Relaxed structures from a DFT study of Au on Si's site next to Ga on Si's site in Si (Fd-3m)

They can include metastable forms and reference structures, such as a clean host or a free molecule. Learned potentials proposed many of the starting structures, and made any amorphous part.

A periodic cell (AuGaSi254), relaxed in HSE06:
256
Lattice="-10.8781 10.8781 10.8781 10.8781 -10.8781 10.8781 10.8781 10.8781 -10.8781" pbc="T T T"
Si 9.527 9.526 -9.52
Si 10.889 8.168 -8.16
Si 8.164 10.881 -8.159
Si 9.533 6.817 -6.795
Si 6.801 9.525 -6.799
Si 6.803 14.945 -6.793
Si 10.877 5.44 -5.438
Si 5.438 5.452 -5.44
Si 8.156 8.164 -5.441
Si 5.45 10.879 -5.426
Si 5.443 16.283 -5.417
Si 6.799 6.805 -4.076
Si 12.237 6.798 -4.074
Si 4.083 9.521 -4.072
Si 9.515 9.52 -4.081
Si 6.818 12.234 -4.058
Si 4.082 14.932 -4.059
Si 16.322 2.72 -2.722
Si 8.155 5.438 -2.721
Si 13.594 5.432 -2.718
Si 5.444 8.163 -2.713
Si 10.866 8.16 -2.725
Si 2.72 10.876 -2.713
Si 8.187 10.876 -2.69
Si 5.447 13.582 -2.703
Si 2.721 16.276 -2.685
Si 6.793 4.076 -1.367
Si 12.232 4.066 -1.365
Si 4.079 6.798 -1.362
Si 9.519 6.794 -1.358
Si 1.357 9.519 -1.354
Si 12.227 9.515 -1.368
Si 14.935 6.797 -1.343
Si 6.809 9.517 -1.348
Si 4.082 12.228 -1.347
Si 1.359 14.932 -1.335
Si 16.316 0.003 0.001
Si 2.717 2.722 -0.006
Si 8.141 2.704 -0.008
Si 13.597 2.713 -0.004
Si 5.439 5.439 -0.004
Si 10.855 5.403 -0.004
Si 16.307 5.442 0.01
Si 13.51 8.123 0
Si 2.718 8.156 0
Si 8.175 8.162 0.009
Si -0.004 10.876 0.006
Si 5.446 10.874 0.008
Si 2.722 13.582 0.018
Si 0.011 16.323 0.004
Si 9.511 -1.357 1.355
Si 14.956 -1.353 1.361
Si 6.786 1.35 1.356
Si 1.362 1.361 1.357
Si 12.232 1.357 1.353
Si 17.682 1.359 1.357
Si -1.36 4.077 1.359
Si 4.077 4.079 1.356
Si 9.497 4.053 1.357
Si 14.955 4.069 1.362
Si 12.199 6.748 1.364
Si 1.356 6.795 1.356
Si 6.803 6.796 1.359
Si 4.081 9.515 1.36
Si 9.544 9.511 1.386
Si 1.357 12.23 1.37
Si 6.806 12.235 1.367
Si -1.344 14.973 1.363
Si 4.083 14.958 1.362
Si 1.368 17.682 1.36
Si 5.439 -2.722 2.721
Si 10.871 -2.711 2.721
Si 16.318 -2.708 2.72
Si 2.717 -0.004 2.718
Si 8.151 -0.002 2.719
Si 13.595 0.002 2.722
Si 0.001 2.719 2.718
Si 5.42 2.703 2.716
Si 10.873 2.71 2.718
Si 16.321 2.713 2.72
Si -2.722 5.432 2.723
Si 2.717 5.439 2.716
Si 8.122 5.395 2.717
Si 13.594 5.421 2.723
Si 10.811 8.055 2.735
Si -0.004 8.155 2.718
Si 5.443 8.159 2.716
Si 2.721 10.874 2.722
Si 8.169 10.874 2.723
Si 0 13.599 2.723
Si 5.445 13.6 2.722
Si -2.696 16.348 2.715
Si 2.722 16.318 2.721
Si 4.083 -4.082 4.083
Si 9.511 -4.068 4.084
Si 14.957 -4.063 4.082
Si 1.365 -1.359 4.083
Si 6.793 -1.36 4.082
Si 12.235 -1.356 4.082
Si -1.354 1.358 4.081
Si 4.068 1.351 4.082
Si 9.515 1.354 4.078
Si 14.964 1.357 4.085
Si 1.358 4.08 4.078
Si 6.772 4.053 4.08
Si 12.234 4.064 4.083
Si 9.463 6.731 4.093
Si 14.952 6.749 4.117
Si -1.365 6.798 4.08
Si 4.078 6.803 4.071
Si 12.173 9.305 4.133
Si -4.071 9.516 4.09
Si 1.356 9.518 4.074
Si 6.803 9.515 4.079
Si -1.365 12.237 4.076
Si 4.082 12.239 4.077
Si -4.047 15.006 4.083
Si 1.361 14.959 4.081
Si 5.444 -5.44 5.445
Si 10.871 -5.422 5.446
Si 2.721 -2.723 5.443
Si 8.148 -2.716 5.449
Si 13.595 -2.711 5.446
Si 0.004 -0.001 5.443
Si 5.433 -0.003 5.443
Si 10.874 -0.001 5.443
Si -2.712 2.712 5.446
Si 2.715 2.721 5.439
Si 8.153 2.71 5.437
Si 13.6 2.71 5.444
Si -0.001 5.44 5.44
Si 5.435 5.444 5.428
Si 10.868 5.412 5.448
Si 8.152 8.147 5.442
Si 2.721 8.167 5.43
Si 10.889 10.817 5.427
Si -0.004 10.877 5.435
Si 5.445 10.883 5.434
Si -2.728 13.599 5.43
Si 2.72 13.597 5.437
Si 13.579 8.061 5.499
Si -2.714 8.16 5.451
Si 9.519 -6.797 6.798
Si 6.789 -4.073 6.815
Si 12.232 -4.068 6.806
Si 4.076 -1.362 6.806
Si 9.513 -1.358 6.804
Si 1.363 1.359 6.804
Si 6.797 1.357 6.797
Si 12.239 1.354 6.802
Si -1.358 4.077 6.805
Si 4.076 4.095 6.784
Si 9.512 4.062 6.805
Si 12.224 6.735 6.85
Si -4.082 6.794 6.798
Si 1.356 6.815 6.786
Si 6.791 6.798 6.8
Si -1.358 9.519 6.802
Si 4.08 9.526 6.79
Si 9.509 9.506 6.807
Si -4.123 12.239 6.757
Si 1.358 12.236 6.792
Si 6.808 12.239 6.795
Si -1.365 14.956 6.797
Si 4.08 14.955 6.799
Si 5.446 2.745 8.133
Si 2.724 5.467 8.138
Si -5.449 8.163 8.139
Si -2.748 10.876 8.13
Si -5.451 13.596 8.148
Si 8.155 -5.438 8.162
Si 13.592 -5.436 8.155
Si 5.425 -2.713 8.184
Si 10.868 -2.715 8.169
Si 2.724 0.003 8.166
Si 8.152 0 8.165
Si 0.009 2.72 8.168
Si 10.88 2.71 8.163
Si -2.719 5.438 8.162
Si 8.162 5.443 8.155
Si 10.875 8.147 8.164
Si 0.002 8.164 8.161
Si 5.439 8.171 8.151
Si 2.72 10.881 8.154
Si 8.156 10.875 8.161
Si -0.006 13.59 8.151
Si 6.794 -6.794 9.523
Si 12.233 -6.803 9.508
Si 9.502 -4.073 9.528
Si 6.781 -1.337 9.537
Si 4.095 1.396 9.486
Si 9.521 1.357 9.519
Si -4.072 4.075 9.525
Si 1.357 4.123 9.491
Si 6.804 4.09 9.513
Si -6.799 6.797 9.512
Si -1.363 6.804 9.518
Si 4.078 6.821 9.508
Si 9.518 6.798 9.525
Si -4.091 9.516 9.506
Si 1.359 9.525 9.516
Si 6.797 9.523 9.52
Si 12.238 9.516 9.513
Si -6.807 12.235 9.51
Si -1.381 12.234 9.499
Si 4.082 12.237 9.513
Si -1.318 1.36 9.563
Si 2.767 2.8 10.823
Si 8.161 -8.158 10.872
Si 10.872 -5.44 10.873
Si 8.134 -2.713 10.892
Si 0.076 -0.004 10.944
Si 5.442 0.086 10.876
Si -2.709 2.717 10.89
Si 8.185 2.746 10.87
Si -5.436 5.44 10.877
Si 0.001 5.451 10.88
Si 5.459 5.481 10.858
Si -8.155 8.159 10.873
Si -2.727 8.163 10.873
Si 2.718 8.17 10.878
Si 8.166 8.171 10.878
Si -5.448 10.874 10.871
Si -0.013 10.879 10.867
Ga 4.144 -1.437 12.172
Si 9.512 -1.362 12.241
Si 6.833 1.397 12.222
Si 1.464 1.485 12.213
Si -1.35 4.083 12.24
Si 4.102 4.142 12.217
Si -4.077 6.798 12.237
Si 1.357 6.815 12.238
Si 6.81 6.822 12.239
Si -6.799 9.515 12.236
Si 6.782 -4.08 12.259
Si 8.152 0.004 13.593
Si 0.025 2.728 13.61
Si 5.502 2.808 13.551
Si -2.715 5.441 13.603
Si 2.723 5.462 13.595
Si 5.439 -2.754 13.686
Au 2.552 0.008 13.778
Si 4.112 1.496 14.85
Si -1.329 1.336 14.956
Si -4.07 4.076 14.963
Si 1.358 4.113 14.96
Si 5.375 -0.001 16.239
Si -2.699 2.71 16.309
Si 2.711 2.73 16.292
Si 4.052 -1.365 17.647
Si 1.362 1.336 17.643
Si 4.078 4.085 17.669
Si 2.716 -0.004 19.025
Si 0.009 2.709 19.014
Si -1.355 1.361 20.386
Si 0.005 0.005 21.75

A periodic cell (AuGaSi254, charge -1, net moment 1 μB), relaxed in HSE06:
256
Lattice="-10.8781 10.8781 10.8781 10.8781 -10.8781 10.8781 10.8781 10.8781 -10.8781" pbc="T T T"
Si 9.522 9.524 -9.523
Si 10.895 8.177 -8.162
Si 8.16 10.881 -8.161
Si 9.545 6.827 -6.798
Si 5.446 5.447 -5.437
Si 10.884 5.444 -5.439
Si 8.155 8.164 -5.446
Si 5.436 16.299 -5.423
Si 4.081 4.083 -4.081
Si 9.525 4.082 -4.077
Si 14.956 4.082 -4.075
Si 6.798 6.806 -4.078
Si 12.238 6.8 -4.076
Si 9.507 9.521 -4.088
Si 6.794 12.236 -4.081
Si 4.079 14.944 -4.066
Si 5.442 2.721 -2.722
Si 16.319 2.725 -2.717
Si 2.721 5.441 -2.721
Si 8.156 5.438 -2.721
Si 13.598 5.442 -2.713
Si 5.435 8.161 -2.719
Si 10.86 8.158 -2.734
Si 2.718 10.876 -2.719
Si 8.15 10.878 -2.723
Si 5.439 13.589 -2.711
Si 2.718 16.302 -2.708
Si 9.526 1.357 -1.351
Si 14.959 1.362 -1.36
Si 6.796 4.078 -1.359
Si 12.236 4.073 -1.362
Si 4.076 6.8 -1.359
Si 9.513 6.795 -1.361
Si 6.794 9.518 -1.36
Si 12.207 9.512 -1.375
Si 4.078 12.232 -1.354
Si 9.508 12.234 -1.361
Si 1.362 14.949 -1.351
Si 14.927 6.816 -1.335
Si 10.883 -0.001 0.007
Si 16.316 0.001 0.001
Si 2.715 2.718 -0.01
Si 8.148 2.707 -0.001
Si 13.599 2.72 0.001
Si 5.434 5.437 -0.001
Si 10.855 5.41 -0.005
Si 2.717 8.159 0.001
Si 8.151 8.156 -0.002
Si 13.51 8.153 0.011
Si -0.001 10.876 0.001
Si 5.439 10.877 0.005
Si 10.868 10.873 -0.003
Si 2.72 13.592 0.008
Si 0.012 16.327 -0.001
Si 14.956 -1.359 1.361
Si 6.788 1.349 1.357
Si 1.359 1.36 1.355
Si 12.24 1.36 1.364
Si 17.681 1.363 1.355
Si 4.073 4.074 1.355
Si 9.499 4.059 1.36
Si 14.955 4.081 1.364
Si 1.356 6.794 1.355
Si 6.792 6.793 1.36
Si 12.194 6.762 1.356
Si -1.363 9.52 1.364
Si 4.077 9.518 1.361
Si 9.511 9.505 1.361
Si 1.359 12.235 1.364
Si 6.799 12.238 1.364
Si -1.341 14.976 1.36
Si 4.08 14.961 1.359
Si 1.369 17.687 1.357
Si 5.439 -2.72 2.72
Si 10.873 -2.721 2.721
Si 16.315 -2.718 2.719
Si 2.719 0 2.717
Si 8.154 -0.004 2.72
Si 13.597 -0.001 2.723
Si -0.001 2.719 2.717
Si 5.42 2.702 2.717
Si 10.875 2.716 2.721
Si 16.32 2.72 2.718
Si -2.721 5.44 2.721
Si 2.716 5.437 2.717
Si 8.116 5.397 2.719
Si 13.592 5.439 2.72
Si 10.788 8.063 2.717
Si -0.002 8.155 2.718
Si 5.437 8.159 2.719
Si -2.721 10.883 2.72
Si 2.719 10.878 2.723
Si 8.159 10.874 2.718
Si 0.002 13.6 2.721
Si 5.44 13.602 2.721
Si 2.722 16.321 2.72
Si -2.679 16.359 2.719
Si 12.147 9.37 4.037
Si 4.081 -4.078 4.083
Si 9.517 -4.083 4.085
Si 14.957 -4.078 4.08
Si 1.368 -1.352 4.083
Si 6.797 -1.363 4.083
Si 12.234 -1.361 4.08
Si 17.674 -1.357 4.074
Si -1.358 1.36 4.08
Si 4.07 1.351 4.083
Si 9.515 1.356 4.079
Si 14.958 1.361 4.077
Si -4.079 4.077 4.083
Si 1.359 4.077 4.08
Si 6.769 4.052 4.08
Si 12.235 4.078 4.08
Si 9.456 6.738 4.086
Si -1.359 6.797 4.083
Si 4.075 6.801 4.074
Si 14.951 6.775 4.111
Si -4.057 9.524 4.111
Si 1.358 9.517 4.077
Si 6.797 9.518 4.08
Si -1.359 12.24 4.08
Si 4.08 12.241 4.08
Si -4.019 15.019 4.086
Si 1.362 14.96 4.079
Si 5.441 -5.436 5.447
Si 2.722 -2.718 5.444
Si 8.154 -2.723 5.447
Si 13.593 -2.721 5.44
Si 0.001 0.003 5.442
Si 5.436 -0.004 5.444
Si 10.875 -0.002 5.441
Si 16.314 0 5.436
Si -2.719 2.718 5.441
Si 2.716 2.718 5.442
Si 8.153 2.713 5.439
Si 13.598 2.718 5.439
Si 0.001 5.437 5.441
Si 5.433 5.442 5.432
Si 10.869 5.429 5.443
Si 13.564 8.133 5.438
Si 2.719 8.161 5.436
Si 8.15 8.151 5.441
Si 10.888 10.828 5.409
Si -5.415 10.91 5.437
Si 0.001 10.877 5.439
Si 5.44 10.882 5.44
Si -2.711 13.605 5.443
Si 2.721 13.6 5.441
Si -2.702 8.161 5.455
Si 6.789 -4.07 6.818
Si 12.233 -4.083 6.799
Si 4.076 -1.358 6.809
Si 9.515 -1.359 6.803
Si 14.954 -1.36 6.797
Si 1.36 1.359 6.807
Si 6.797 1.359 6.802
Si 12.239 1.358 6.797
Si -1.359 4.077 6.803
Si 4.076 4.09 6.79
Si 9.515 4.072 6.801
Si -4.08 6.798 6.797
Si 1.36 6.803 6.796
Si 6.791 6.798 6.8
Si 12.235 6.777 6.815
Si -1.347 9.518 6.812
Si 4.079 9.521 6.797
Si 9.514 9.516 6.797
Si -4.06 12.24 6.814
Si 1.361 12.236 6.797
Si 6.802 12.242 6.799
Si 5.438 2.737 8.144
Si -5.452 8.171 8.132
Si 8.157 -5.439 8.16
Si 5.426 -2.708 8.188
Si 10.871 -2.723 8.161
Si 2.718 0.001 8.172
Si 8.155 -0.001 8.165
Si 0 2.719 8.168
Si 10.881 2.716 8.158
Si -2.721 5.44 8.16
Si 2.719 5.447 8.154
Si 8.158 5.441 8.157
Si 0.008 8.158 8.167
Si 5.436 8.162 8.159
Si 10.875 8.155 8.156
Si -2.706 10.879 8.17
Si 2.721 10.879 8.159
Si 8.155 10.876 8.158
Si 0.003 13.594 8.158
Si 6.791 -6.784 9.527
Si 12.233 -6.805 9.503
Si 9.503 -4.072 9.527
Si 12.235 -1.362 9.518
Si 6.781 -1.33 9.543
Si 4.085 1.39 9.503
Si 9.524 1.361 9.517
Si -4.079 4.078 9.522
Si 1.363 4.089 9.517
Si 6.802 4.084 9.517
Si -6.798 6.804 9.507
Si -1.36 6.798 9.522
Si 4.079 6.804 9.518
Si 9.519 6.801 9.519
Si -4.086 9.516 9.507
Si 1.365 9.519 9.524
Si 6.796 9.521 9.519
Si -6.803 12.236 9.507
Si 8.161 -8.154 10.87
Si 5.428 -5.419 10.892
Si 10.873 -5.442 10.87
Si 8.138 -2.71 10.892
Si 5.444 0.086 10.888
Si -2.719 2.719 10.882
Si 2.723 2.729 10.875
Si 8.187 2.742 10.873
Si -5.441 5.444 10.873
Si 0 5.438 10.881
Si 5.441 5.446 10.875
Si -8.156 8.164 10.869
Si -2.726 8.159 10.873
Si 2.72 8.158 10.883
Si 8.159 8.163 10.877
Si -5.445 10.874 10.869
Si 9.517 -6.798 12.237
Ga 4.117 -1.399 12.208
Si 1.367 1.353 12.197
Si 6.835 1.403 12.234
Si -1.353 4.072 12.243
Si 4.091 4.086 12.238
Si -4.079 6.797 12.238
Si 1.359 6.798 12.242
Si 6.803 6.805 12.238
Si -6.799 9.518 12.235
Si -1.364 9.516 12.237
Si 6.781 -4.063 12.268
Si 0.02 2.699 13.589
Si 5.534 2.809 13.594
Si -2.718 5.437 13.599
Si 2.723 5.438 13.596
Si 5.443 -2.725 13.688
Au 2.628 0.09 13.827
Si 4.226 1.45 14.914
Si -1.345 1.343 14.953
Si -4.076 4.08 14.963
Si 1.375 4.064 14.953
Si -2.709 2.711 16.309
Si 2.768 2.708 16.287
Si 0.007 5.428 16.31
Si 4.066 -1.348 17.634
Si 1.377 1.341 17.626
Si -1.359 4.077 17.673
Si 2.72 -0.002 19.017
Si 0.015 2.703 19.004
Si 1.36 -1.357 20.385
Si -1.355 1.364 20.382
Si 0 0.003 21.747

A periodic cell (AuGaSi254, charge +1, net moment 1 μB), relaxed in DD-r2SCAN (8.5% exact exchange):
256
Lattice="-10.8755 10.8755 10.8755 10.8755 -10.8755 10.8755 10.8755 10.8755 -10.8755" pbc="T T T"
Si 9.525 9.525 -9.508
Si 10.879 8.166 -8.142
Si 9.513 6.797 -6.793
Si 9.505 12.234 -6.794
Si 12.208 9.505 -6.714
Si 13.584 8.13 -5.419
Si 8.149 8.154 -5.437
Si 5.437 10.875 -5.438
Si 10.832 10.869 -5.408
Si 8.148 13.594 -5.437
Si 14.954 4.077 -4.079
Si 6.792 6.794 -4.08
Si 12.229 6.778 -4.059
Si 4.076 9.516 -4.078
Si 9.486 9.508 -4.055
Si 6.791 12.235 -4.075
Si 4.078 14.954 -4.077
Si 8.159 5.44 -2.725
Si 13.596 5.427 -2.711
Si 5.438 8.156 -2.718
Si 10.871 8.154 -2.715
Si 2.719 10.875 -2.716
Si 8.137 10.875 -2.703
Si 5.433 13.594 -2.717
Si 2.718 16.314 -2.719
Si 6.8 4.076 -1.37
Si 12.238 4.071 -1.355
Si 4.073 6.797 -1.363
Si 9.513 6.794 -1.355
Si 14.946 6.801 -1.361
Si 1.359 9.516 -1.359
Si 4.076 12.235 -1.357
Si 1.36 14.96 -1.355
Si 6.794 14.951 -1.358
Si 6.784 9.514 -1.349
Si 12.225 9.509 -1.346
Si 9.491 12.228 -1.334
Si 0.009 0.012 0.009
Si 2.72 2.738 -0.032
Si 8.197 2.73 -0.04
Si 13.598 2.715 0.001
Si 19.028 2.721 -0.003
Si 5.45 5.441 -0.008
Si 10.882 5.439 -0.001
Si 2.718 8.153 0.003
Si 8.156 8.158 0.001
Si 5.43 10.876 0.007
Si 10.87 10.875 0.009
Si 2.717 13.596 0
Si 8.142 13.596 0.015
Si 0.006 16.325 0.006
Si 5.437 16.312 -0.001
Si 6.857 1.335 1.29
Si 1.342 1.446 1.342
Si 4.07 4.075 1.343
Si 12.24 1.357 1.359
Si 17.67 1.359 1.356
Si 9.525 4.077 1.356
Si 14.952 4.081 1.357
Si 1.36 6.789 1.36
Si 6.797 6.798 1.361
Si 12.235 6.796 1.364
Si -1.359 9.516 1.359
Si 4.074 9.514 1.362
Si 9.512 9.514 1.366
Si 1.357 12.237 1.357
Si 6.788 12.232 1.369
Si -1.355 14.96 1.36
Si 4.077 14.955 1.36
Si 1.368 17.69 1.368
Ga 2.641 -0.087 2.641
Si 5.539 2.724 2.607
Si 10.882 -2.719 2.718
Si 16.313 -2.719 2.718
Si 8.18 0.002 2.707
Si 13.597 -0.001 2.717
Si 19.027 0.001 2.718
Si -0.032 2.738 2.72
Si 10.884 2.721 2.717
Si 16.313 2.719 2.715
Si 2.726 5.428 2.726
Si 8.166 5.441 2.709
Si 13.596 5.437 2.72
Si 0.003 8.153 2.718
Si 5.437 8.156 2.72
Si 10.875 8.156 2.72
Si -2.717 10.875 2.72
Si 2.716 10.875 2.717
Si 8.153 10.874 2.723
Si 0 13.596 2.717
Si 5.433 13.596 2.722
Si -2.719 16.314 2.718
Si 2.718 16.315 2.718
Si 6.799 -1.357 4.042
Si 4.077 -4.078 4.077
Si 14.955 -4.078 4.077
Si 12.238 -1.357 4.076
Si 17.67 -1.36 4.078
Si 9.527 1.36 4.075
Si 14.953 1.36 4.077
Au 4.12 1.489 4.12
Si 1.344 4.074 4.07
Si 6.802 4.07 4.07
Si 12.238 4.08 4.081
Si 17.668 4.079 4.077
Si -1.362 6.797 4.073
Si 4.078 6.795 4.078
Si 9.518 6.796 4.083
Si -4.078 9.516 4.076
Si 1.362 9.514 4.074
Si 6.797 9.513 4.081
Si 12.233 9.515 4.081
Si -1.357 12.235 4.076
Si 4.077 12.234 4.078
Si 9.514 12.233 4.08
Si -4.077 14.955 4.078
Si 1.36 14.955 4.077
Si 10.872 -5.434 5.439
Si 8.157 -2.713 5.443
Si 13.597 -2.715 5.433
Si 10.883 0.003 5.438
Si 8.168 2.72 5.429
Si 13.595 2.719 5.439
Si 5.428 5.422 5.428
Si 10.878 5.439 5.44
Si 16.31 5.436 5.436
Si -2.718 8.156 5.438
Si 2.72 8.156 5.437
Si 8.154 8.151 5.44
Si -5.438 10.875 5.437
Si 0.007 10.876 5.43
Si 5.438 10.874 5.438
Si 10.872 10.873 5.438
Si -2.717 13.594 5.434
Si 2.722 13.596 5.433
Si 8.154 13.593 5.438
Si -0.001 16.312 5.437
Si 5.435 16.313 5.435
Si 5.466 -0.042 5.467
Si 2.607 2.724 5.54
Si -0.008 5.441 5.451
Si 9.511 -6.794 6.793
Si 6.791 -4.073 6.791
Si 12.233 -4.069 6.788
Si 4.042 -1.358 6.8
Si 9.517 -1.352 6.793
Si 6.791 1.382 6.791
Si 12.238 1.362 6.801
Si -1.37 4.076 6.801
Si 4.071 4.07 6.802
Si 9.519 4.081 6.799
Si -4.08 6.794 6.792
Si 1.361 6.798 6.797
Si 6.793 6.784 6.793
Si 12.235 6.801 6.802
Si -1.349 9.514 6.785
Si 4.081 9.513 6.797
Si 9.516 9.513 6.801
Si -4.075 12.235 6.791
Si 1.369 12.232 6.788
Si 6.798 12.234 6.798
Si -1.359 14.951 6.794
Si 1.29 1.335 6.857
Si 13.594 -5.428 8.143
Si -5.437 8.154 8.149
Si -2.704 10.875 8.137
Si -5.437 13.594 8.148
Si 0.015 13.596 8.142
Si 8.155 -5.434 8.155
Si 5.443 -2.714 8.158
Si 10.875 -2.717 8.156
Si 2.707 0.002 8.18
Si 8.155 -0.004 8.155
Si -0.04 2.73 8.197
Si 5.429 2.72 8.168
Si 10.878 2.723 8.158
Si -2.725 5.44 8.159
Si 2.709 5.441 8.166
Si 8.158 5.438 8.158
Si 0.001 8.158 8.156
Si 5.44 8.151 8.154
Si 10.879 8.162 8.165
Si 2.723 10.874 8.153
Si 8.157 10.873 8.157
Si 5.437 13.593 8.155
Si 9.515 -9.512 9.516
Si 6.793 -6.794 9.512
Si 12.231 -6.78 9.494
Si 9.513 -4.074 9.513
Si 6.793 -1.352 9.517
Si 4.075 1.36 9.527
Si 9.513 1.367 9.514
Si 1.356 4.077 9.526
Si 6.799 4.081 9.519
Si -6.794 6.797 9.513
Si -1.356 6.794 9.513
Si 4.083 6.796 9.518
Si 9.519 6.801 9.519
Si -9.509 9.525 9.525
Si -4.055 9.508 9.486
Si 1.366 9.514 9.512
Si 6.8 9.513 9.516
Si -6.794 12.234 9.505
Si -1.335 12.228 9.491
Si 4.08 12.233 9.514
Si -5.408 10.869 10.832
Si 5.438 -5.434 10.873
Si 10.874 -5.438 10.874
Si 2.718 -2.719 10.882
Si 8.156 -2.717 10.876
Si 5.437 0.003 10.883
Si 10.872 -0.001 10.873
Si 2.717 2.721 10.884
Si 8.158 2.723 10.878
Si -0.002 5.44 10.882
Si 5.44 5.439 10.878
Si -8.142 8.166 10.879
Si -2.715 8.154 10.871
Si 2.72 8.156 10.875
Si 8.164 8.162 10.88
Si 0.009 10.875 10.87
Si 5.438 10.873 10.872
Si 9.494 -6.78 12.231
Si 6.788 -4.069 12.233
Si 4.076 -1.357 12.239
Si 1.359 1.357 12.24
Si 6.801 1.362 12.238
Si -1.355 4.071 12.238
Si 4.081 4.08 12.238
Si -4.06 6.778 12.229
Si 1.363 6.796 12.236
Si 6.802 6.801 12.236
Si -6.714 9.505 12.208
Si -1.347 9.509 12.225
Si 4.081 9.515 12.233
Si 8.143 -5.428 13.594
Si 5.433 -2.715 13.597
Si 2.717 -0.001 13.597
Si 0.001 2.715 13.599
Si 5.439 2.719 13.596
Si -2.711 5.427 13.596
Si 2.72 5.438 13.596
Si -5.419 8.13 13.584
Si -1.361 6.801 14.946
Si 4.077 -4.078 14.955
Si 4.077 1.36 14.954
Si -4.079 4.077 14.955
Si 1.357 4.081 14.952
Si 2.717 -2.719 16.314
Si 2.715 2.719 16.313
Si 5.436 5.436 16.31
Si 4.078 -1.36 17.67
Si 1.356 1.359 17.67
Si 4.077 4.079 17.668
Si 2.718 0.001 19.027
Si -0.003 2.721 19.028
